Simulation summary

| Crystal | Space group | Case | Theory | Remark | Result | expt. |
|---|---|---|---|---|---|---|
| orthorhombic Fe2CoCu | No. 47 | - | PET-OMat-S (machine-learned potential) | - | wavenumber of the lowest-lying optical phonon at the Brillouin zone centre (negative if imaginary) 121.3 cm-1 | - |
| hexagonal SnS | No. 186 | - | DFT-LDA | - | wavenumber of the lowest-lying optical phonon at the Brillouin zone centre (negative if imaginary) 45.42 cm-1 | - |
| tetragonal TiSnSi2O8 | No. 115 | - | SevenNet-0 (machine-learned potential) | - | wavenumber of the lowest-lying optical phonon at the Brillouin zone centre (negative if imaginary) -106.9 cm-1 | - |
| rhombohedral InGaPAs | No. 160 | - | DFT (PBEsol) | - | wavenumber of the lowest-lying optical phonon at the Brillouin zone centre (negative if imaginary) 54.07 cm-1 | - |
| MnFe | P4/mmm | - | MACE-MPA-0 (machine-learned potential) | - | wavenumber of the lowest-lying optical phonon at the Brillouin zone centre (negative if imaginary) 78.92 cm-1 | - |
| GeSi3 | P-4m2 | -1.5% biaxial strain in the (100) plane | Tersoff (force field) | - | wavenumber of the lowest-lying optical phonon at the Brillouin zone centre (negative if imaginary) 206.1 cm-1 | - |
| orthorhombic SnSiO4 | No. 65 | - | DFT (r2SCAN) | - | wavenumber of the lowest-lying optical phonon at the Brillouin zone centre (negative if imaginary) 150.4 cm-1 | - |
| cubic Hg3P2 | No. 224 | - | PET-MAD-S 1.6 (machine-learned potential) | - | wavenumber of the lowest-lying optical phonon at the Brillouin zone centre (negative if imaginary) -116.1 cm-1 | - |
| SiS2-type BeCl2 | - | (100) in-plane biaxial strain of +2%, no out-of-plane cell relaxation | rVV10 | - | wavenumber of the lowest-lying optical phonon at the Brillouin zone centre (negative if imaginary) 73.25 cm-1 | - |
| orthorhombic TiHfO4 | No. 65 | using the GeHfO4 cell parameters | DFT (PBE) | - | wavenumber of the lowest-lying optical phonon at the Brillouin zone centre (negative if imaginary) -150.5 cm-1; relative permittivity εr (electronic contribution, averaged over directions) 6.104; directionally averaged long-wavelength refractive index 2.471 | TiHfO4 (orthorhombic, Pbcn): refractive index 2.2 (film, at 550 nm, annealed, XPS Hf:Ti 0.38:0.62) |
| tetragonal BHfN2Cl | No. 119 | - | PET-MAD-S 1.6 (machine-learned potential) | - | wavenumber of the lowest-lying optical phonon at the Brillouin zone centre (negative if imaginary) 150.6 cm-1 | - |
| Na2LiInP2 | P-4m2 | - | DFT (PBE) | - | wavenumber of the lowest-lying optical phonon at the Brillouin zone centre (negative if imaginary) 85.07 cm-1 | - |
| Na2SnWO6 | R-3 | - | DFT (PBEsol) | - | wavenumber of the lowest-lying optical phonon at the Brillouin zone centre (negative if imaginary) 70.61 cm-1; relative permittivity εr (electronic contribution, averaged over directions) 4.780 | - |
| orthorhombic Hg4STe3 | No. 25 | - | Stillinger-Weber (force field) | - | wavenumber of the lowest-lying optical phonon at the Brillouin zone centre (negative if imaginary) 40.18 cm-1 | - |
| rhombohedral Al2PAs | No. 160 | - | PET-OMAD-S+D3(BJ) (machine-learned potential) | - | wavenumber of the lowest-lying optical phonon at the Brillouin zone centre (negative if imaginary) 75.35 cm-1 | - |
| R8 Si | R-3 | +1% uniaxial strain along [0001] | SCC-DFTB (tight binding) | - | wavenumber of the lowest-lying optical phonon at the Brillouin zone centre (negative if imaginary) 132.8 cm-1 | - |
| orthorhombic Ti2WMoSi4 | No. 25 | - | MACE-MPA-0 (machine-learned potential) | doubtful: it relaxed to a cell whose proportions differ from the given one's by over 8% | wavenumber of the lowest-lying optical phonon at the Brillouin zone centre (negative if imaginary) -120.1 cm-1 | - |
| tetragonal Zr2HfCN2 | No. 139 | - | DFT (PBEsol) | - | wavenumber of the lowest-lying optical phonon at the Brillouin zone centre (negative if imaginary) 159.7 cm-1 | - |
| Co2Ni2SiGe | P-6m2 | - | PET-OMat-S (machine-learned potential) | - | wavenumber of the lowest-lying optical phonon at the Brillouin zone centre (negative if imaginary) 100.7 cm-1 | - |
| monoclinic ZrHf3O8 | No. 10 | - | MACE-MPA-0 (machine-learned potential) | - | wavenumber of the lowest-lying optical phonon at the Brillouin zone centre (negative if imaginary) 79.14 cm-1 | - |
| AgCl | P63mc | - | DFT (PBE) | - | wavenumber of the lowest-lying optical phonon at the Brillouin zone centre (negative if imaginary) 20.64 cm-1 | - |
| GaAs | - | +2% [110] uniaxial strain | SevenNet-0 (machine-learned potential) | - | wavenumber of the lowest-lying optical phonon at the Brillouin zone centre (negative if imaginary) 213.6 cm-1 | - |
| 4H-SiC | P63mc | +4.5% biaxial strain in the (0001) plane | DFT (PBEsol) | - | wavenumber of the lowest-lying optical phonon at the Brillouin zone centre (negative if imaginary) 187.7 cm-1; relative permittivity εr (electronic contribution, averaged over directions) 7.479 | unstrained SiC (4H, P63mc): electronic permittivity 6.56 (in the basal plane) |
| monoclinic AlGaSnO5 | No. 10 | - | SevenNet-l3i5 (machine-learned potential) | - | wavenumber of the lowest-lying optical phonon at the Brillouin zone centre (negative if imaginary) 66.30 cm-1 | - |